Calculated properties

According to HSE06, N on O's site in amorphous In-Ga-Zn oxide (In:Ga:Zn = 10:1:1) (at an O site originally bonded to In at 2.09 Å, In at 2.15 Å, In at 2.18 Å, Fermi level at the conduction band minimum, against ½N2 and ½O2) (remark: a learned potential made the glass; not checked against measurements, and a related check on crystals missed; one site in one model) has a formation energy (charge +1) of 5.11 eV and a formation energy (charge -1) of 4.29 eV.

According to r²SCAN, an In atom (bonded to 6 O; 2.45 Å from the defect) at interstitial H (charge -1; as a hydroxyl; nearest metals Zn at 2.2 Å, In at 2.5 Å, In at 2.7 Å, Ga at 3.3 Å and Ga at 3.3 Å) in amorphous In-Ga-Zn-O (In:Ga:Zn = 3:1:2) (remark: not checked against measurements; a learned potential made the glass; the structure isn't a minimum in HSE06; it may ionize in a larger cell; metals trap two of the electrons, and in HSE06 such forms are almost never as stable as charge +1; includes a lasting rearrangement of the glass; without the cell's charged background, about 0.2 eV higher per unit of positive charge; with the core hole its sign may differ) has an initial-state In 1s binding-energy shift (relative to its element's mean in the defect-free film) of 0.14 eV and an initial-state In 1s binding-energy shift (relative to the same atom without the defect) of 0.43 eV.

According to a collision-limit estimate on r²SCAN-D4//PBE0-D3(BJ), the gas-phase reaction SnF4(C2H4) → SnF4 + C2H4 (remark: not checked against measurements; a ligand is only loosely held) has a log10 of an upper bound on the high-pressure rate constant in s⁻¹ (200 °C) of 12.1 and a log10 of an upper bound on the high-pressure rate constant in s⁻¹ (300 °C) of 12.8.

At the PBEsol level, Fe-substituted polar orthorhombic Hf₀.₅Zr₀.₅O₂ with Fe on 6.25% of cation sites and 1.56% of the O sites vacant to compensate it (cell and ions relaxed to zero stress, single Hf₁₅Zr₁₅Fe₂O₆₃ SQS cell) (remark: not checked against measurements) shows a Hill bulk modulus of 187 GPa and a Hill shear modulus of 95 GPa.